Calculations on a (0001)-cut slab of V$_2$Ru (t$_{film}$ ≈ 13 Å, surface ∥ parent {111}_cubic, outermost V → Cr) with r²SCAN yield a calculated energy band gap of 0.00 eV. With r²SCAN, we obtain for TaRhCu2Ni2 [Imm2] an enthalpy of formation of -0.20 eV atom⁻¹. With LDA, we obtain for Ta3Au2 [I4/mmm] a DOS near E$_F$ (about ±0.4 eV) of 0.608 states/eV per atom. With SevenNet-l3i5 (machine-learned potential), we obtain for a neutral Li interstitial in tetragonal PdO [P42/mmc] (32-atom cell, O-rich) a formation energy E$_f$ of -0.88 eV. Calculations on Au2AlGaGe2Se8 [C2] with HSE06 yield an enthalpy of formation of -0.45 eV atom⁻¹. With HSE06, we obtain for a (110) slab of orthorhombic Rh$_3$Ni [Pmmm, No. 47] (8.6-Å-thick slab) a calculated energy band gap of 0.00 eV. With r²SCAN-L, we obtain for Mo substituting for Si in trigonal Mg$_2$SiO$_4$ [P$\bar{3}$m1, No. 164] (1/6 substitution) (remark: doubtful: it includes the strain energy of another functional's geometry) a substitutional energy of 4.45 eV. Calculations on orthorhombic CuCrO$_4$ [Cmcm, No. 63] with GGA-PBEsol yield a total magnetic moment per atom of 0.16 Bohr magnetons per atom. With AM05, we obtain for a (001) slab of tetragonal MgYGe [I4/mmm, No. 139] (15.1-Å-thick slab) a calculated energy band gap of 0.00 eV. With r²SCAN, we obtain for cubic Ti$_{12}$Ir$_2$CuNi [Fm$\bar{3}$, No. 202] a ρ of 7.279 g cm⁻³, an average distance from each atom to its closest neighbor of 2.543 Å, a lattice parameter a of 9.955 Å, an average nearest-neighbor distance around Cu (CN = 12) of 2.796 Å and an average nearest-neighbor distance around Ni (CN = 12) of 2.758 Å. With GGA-PBEsol, we obtain for a neutral Ag monovacancy (site 1 of 2) in hexagonal MgAg$_6$Bi [P$\bar{6}$m2, No. 187] (24-atom supercell, referenced to the pure elements) a formation energy E$_f$ of 0.52 eV. Calculations on a (110) slab of tetragonal FeCoPt [I4mm, No. 107] (3.8-Å-thick slab) with PBEsol+SOC yield a work function φ of 5.05 eV. Calculations on a (100) slab of trirutile NiSb$_2$O$_6$ (9.3-Å-thick slab) with GGA-PBEsol yield a largest local spin magnetic moment μ$_{spin}$ of 1.551 Bohr magnetons. With PET-OMat-S (machine-learned potential), we obtain for orthorhombic Hf$_3$Ti$_2$C$_2$N$_3$ [Imm2, No. 44] a mean atomic volume of 11.2 Å³/atom. Calculations on trigonal Nb$_4$V$_2$Mo$_3$ [P$\bar{3}$m1, No. 164] with HSE06 (remark: doubtful: it includes the strain energy of another functional's geometry) yield an enthalpy of formation of -0.05 eV atom⁻¹. Calculations on orthorhombic Mg$_2$GaPN$_4$ [Pmn2$_1$, No. 31] with WC (remark: doubtful: it includes the strain energy of another functional's geometry) yield an enthalpy of formation of -0.86 eV atom⁻¹. Calculations on Ag substituting for Ni in MgNi2Sb [Fm-3m] (1 in 16) with rVV10 yield a DOS near E$_F$ (about ±0.4 eV) of 0.445 states/eV per atom. With r²SCAN+rVV10, we obtain for HfTiNi8 [P4/m] an enthalpy of formation of -0.26 eV atom⁻¹. With SG4, we obtain for orthorhombic BaCa$_2$Zn$_{11}$ [Immm, No. 71] a DOS near E$_F$ (about ±0.4 eV) of 0.356 states/eV per atom and a mixing enthalpy with respect to Immm Ca$_3$Zn$_{11}$ and Immm Ba$_3$Zn$_{11}$ of -13.39 meV per atom. With MS0, we obtain for the (001) surface of Rh4Ni [Immm] (19.7 Å film) a DOS near E$_F$ (about ±0.2 eV) of 1.524 states/eV per atom. Calculations on a neutral Pu monovacancy in beta-Pu$_2$O$_3$ (30-atom host supercell, O-rich regime) with SevenNet-l3i5 (machine-learned potential) yield a formation energy E$_f$ of -4.36 eV. Calculations on monoclinic Ag$_6$AsPSe$_8$ [Pm, No. 6] with GGA-PBEsol yield a bulk modulus of 45 GPa. With HSE12s, we obtain for a neutral Ta vacancy (site 2 of 2) in Zr3Ta2Ti3Si8 [Pm] (32-atom cell) a DOS near E$_F$ (about ±0.4 eV) of 0.327 states/eV per atom. With GGA-PBEsol, we obtain for Ge substituting for Si in In2Si2O7 [Fd-3m] (1 in 8) a substitutional energy of 3.02 eV. Calculations on the (100) surface of PbCd4Te5 [Imm2] (4.6 Å film) with HSE06 yield a calculated energy band gap of 2.69 eV. With r²SCAN, we obtain for a neutral H interstitial in ZrFe [Pm-3m] (32-atom cell) (remark: doubtful) a cell spin magnetic moment of 11.38 Bohr magnetons. With SCAN+rVV10, we obtain for a neutral O monovacancy (3-fold site) in monoclinic CuSO$_3$ [C2/m, No. 12] (30-atom supercell, referenced to the pure elements) (remark: doubtful: it includes the strain energy of another functional's geometry) a formation energy E$_f$ of 3.03 eV. With HSE06, we obtain for a (001) slab of orthorhombic BaZnCl$_4$ [Pbcn, No. 60] (6.8-Å-thick slab) an ionization potential of 8.79 eV. With GGA-PBEsol, we obtain for La2SbSe [R-3m] a DOS near E$_F$ (about ±0.2 eV) of 0.444 states/eV per atom, a mean Fermi speed of 5.442 10⁵ m/s, a G$_{Hill}$ of 34.97 GPa, an E$_{VRH}$ of 89.14 GPa, an elastic stiffness c11 of 111.5 GPa and an elastic stiffness c12 of 34.97 GPa. With r²SCAN, we obtain for a (10$\bar{1}$0) slab of hexagonal ZrNi$_3$Ge$_2$ [P6$_3$/mmc, No. 194] (3.4-Å-thick slab) a γ$_{surf}$ of 1.81 J/m^2. Calculations on a (11-20) film of RbBS2 (about 8 Å thick, with K for the outermost Rb) with GGA-PBEsol yield an ionization potential of 4.19 eV. With MACE-MPA-0 (machine-learned potential), we obtain for AgGaSTe [Cc] (remark: without LO-TO splitting) a top zone-centre optical mode of 297 cm-1.